## ordered BiOCl$_{0.75}$Br$_{0.25}$ (space group Amm2, #38), free-standing 2D crystal, number of layers: 1
optB88-vdW results
ionization energy: 7.91 eV

## Li$_2$GeO$_3$ (space group Cmc2$_1$, #36), (100) slab, 14.4-Å-thick slab
GGA-PBE results
ionization energy: 6.16 eV

## InCl, sheet
vdW-DF-cx results
ionization energy: 5.34 eV

## Si2GeSn (space group R3m), (11-20) surface, 6.2 Å film, hydrogen-capped
GGA-PBE results
ionization energy: 4.78 eV

## altaite (PbTe), (001) slab, 9.7-Å-thick slab
PW91 results
ionization energy: 4.39 eV
experimental value: PbTe (Fm-3m): ionisation energy = 5 eV (sum of gap and electron affinity)

## ordered Sc$_{0.5}$Al$_{0.5}$N (space group P4/mmm, #123), (110) slab, 6.4-Å-thick slab
GGA-PBE results
ionization energy: 3.49 eV

## CdSnSb2 (space group R3m), (11-20) surface, 4.7 Å film
GGA-PBE results
ionization energy: 4.92 eV

## ordered Ga$_{0.75}$Al$_{0.25}$P$_{0.25}$As$_{0.75}$ (space group R3m, #160), (11$\bar{2}$0) slab, 6.0-Å-thick slab
DFT-LDA results
ionization energy: 5.26 eV

## alpha-quartz SiO2 (space group P3221), (0001) surface, 9.1 Å film
PW91 results
ionization energy: 8.40 eV
experimental value: SiO2 (amorphous): ionisation energy = 9.4 eV

## GeSi$_2$N$_4$ (space group P2$_1$/m, #11), (010) slab, 5.9-Å-thick slab
HSE06@PBE results
ionization energy: 7.00 eV

## ordered Mg$_{0.75}$Zn$_{0.25}$S (space group P4/mmm, #123), (110) slab, 7.6-Å-thick slab
DFT-LDA results
ionization energy: 5.35 eV

## PbCd$_4$S$_5$ (space group C2/m, #12), (010) slab, 5.8-Å-thick slab
PBE0@PBE results
remark: doubtful
ionization energy: 5.66 eV

## AuAlAsBr (space group Cc, #9), (010) slab, 18.2-Å-thick slab
r2SCAN+D4 results
ionization energy: 5.44 eV

## In2NCl (space group Pmn21), sheet, 2 layers
DFT-LDA results
ionization energy: 6.07 eV

## SrCdBr$_4$, free-standing 2D crystal
DFT-LDA results
ionization energy: 7.55 eV

## LiGaCl$_4$ (space group C2/m, #12), free-standing 2D crystal, 3-layer stack
r²SCAN results
ionization energy: 8.15 eV